Computed values

## Ba<sub>2</sub>HgTeO<sub>6</sub> (space group I4/m)
r2SCAN+rVV10 results
magnetization M: 0.0 μB/atom

## hexagonal FeNiGe
r2SCAN results
magnetization M: 0.0 μB/atom

## BaBiPo<sub>3</sub> (space group P4/nmm)
r2SCAN+rVV10 results
magnetization M: 0.0 μB/atom

## Hg<sub>3</sub>SbS<sub>4</sub>Cl (space group P6<sub>3</sub>mc)
r2SCAN+rVV10 results
magnetization M: 0.0 μB/atom

## titanium molybdenum tin boride Ti<sub>3</sub>Mo<sub>3</sub>Sn<sub>2</sub>B (space group P-62m)
r2SCAN results
magnetization M: 0.0 μB/atom

## intermetallic ZrCoBi (space group F-43m)
r2SCAN results
magnetization M: 0.0 μB/atom

## intermetallic PaRhPb (space group F-43m)
r2SCAN results
magnetization M: 0.0 μB/atom

## platinum arsenide PtAs (space group P6<sub>3</sub>/mmc)
r2SCAN results
magnetization M: 0.0 μB/atom

## Sr<sub>2</sub>GeS<sub>4</sub> (space group P2<sub>1</sub>/m)
r2SCAN+rVV10 results
magnetization M: 0.0 μB/atom

## cesium rubidium lead fluoride CsRbPb<sub>2</sub>F<sub>6</sub> (space group R3)
r2SCAN results
magnetization M: 0.0 μB/atom

## RaB<sub>2</sub>S<sub>4</sub> (space group P4/n)
r2SCAN+rVV10 results
magnetization M: 0.0 μB/atom

## BaPbMo2O8 (space group I-4)
r2SCAN results
magnetization M: 0.0 μB/atom

## sodium barium gold oxide NaBa<sub>2</sub>AuO<sub>4</sub> (space group P4/mmm)
r2SCAN results
magnetization M: 0.0 μB/atom

## intermetallic RbKNa (space group P4/nmm)
vdW-DF3-opt2 results
magnetization M: 0.0 μB/atom

## intermetallic Li<sub>3</sub>DyCuAg<sub>3</sub> (space group P4mm)
r2SCAN results
remark: 4f moments left out
magnetization M: 0.0 μB/atom

## intermetallic Sr<sub>2</sub>Hg (space group I4/mmm)
r2SCAN+rVV10 results
magnetization M: 0.0 μB/atom

## intermetallic MgRh<sub>6</sub>Ir (space group Fm-3m)
r2SCAN results
magnetization M: 0.0 μB/atom

## LiSiBO<sub>4</sub> (space group I-4)
r2SCAN results
magnetization M: 0.0 μB/atom

## Be2B (space group P4/nmm)
r2SCAN results
magnetization M: 0.0 μB/atom

## SrHBr (space group P4/nmm)
rev-vdW-DF2 results
magnetization M: 0.0 μB/atom

## ScMo3C3 (space group Pm-3m)
r2SCAN results
magnetization M: 0.0 μB/atom

## β-Li<sub>3</sub>PO<sub>4</sub>
r2SCAN+rVV10 results
magnetization M: 0.0 μB/atom

## silver tantalum oxide AgTaO<sub>3</sub> (space group Cc)
r2SCAN results
magnetization M: 0.0 μB/atom

## intermetallic KHf<sub>3</sub>Bi<sub>5</sub> (space group P6<sub>3</sub>/mcm)
r2SCAN+rVV10 results
magnetization M: 0.0 μB/atom

## silver cadmium vanadium oxide AgCdVO<sub>4</sub> (space group Cmcm)
r2SCAN+rVV10 results
magnetization M: 0.0 μB/atom

## indium gallium nitride InGaN<sub>2</sub> (space group Pna2<sub>1</sub>)
LDA results
magnetization M: 0.0 μB/atom

## lithium mercury selenide Li<sub>2</sub>HgSe<sub>2</sub> (space group C2/m)
r2SCAN+rVV10 results
magnetization M: 0.0 μB/atom

## scandium hafnium selenide Sc<sub>2</sub>HfSe<sub>4</sub> (space group Pm)
r2SCAN+rVV10 results
remark: the magnetic order is undecided
magnetization M: 0.0 μB/atom

## ThTiO4 (space group I41/a)
r2SCAN results
magnetization M: 0.0 μB/atom

## radium yttrium bismuth oxide Ra<sub>2</sub>YBiO<sub>6</sub> (space group Fm-3m)
r2SCAN results
magnetization M: 0.0 μB/atom

## lanthanum osmium iodide La<sub>2</sub>Os<sub>2</sub>I (space group P-6m2)
r2SCAN+rVV10 results
magnetization M: 0.0 μB/atom

## intermetallic KNaTm<sub>2</sub>Pb<sub>4</sub> (space group P4/mmm)
r2SCAN results
remark: 4f moments left out
magnetization M: 0.0 μB/atom